Calculated properties

crystal  case  theory  remark  shift of the fourth-lowest sublevel of the split conduction band minimum upon doping [eV]  CB-edge spectral weight in the fourth-lowest split level [%]
3.0×10²¹ cm⁻³ Se-doped SiC (polytype 4H, P63mc, C-site dopant fraction 6.25%)  ordered neutral h-site dopants, 4 Si neighbors, undoped-host lattice (r2SCAN), site sym. 3m, w/o SOC  r2SCAN  not checked against measurements; the structure may be peculiar to so small a cell; another form is close in energy, and other methods may prefer it; the conduction band edge is ill-defined  0.323  25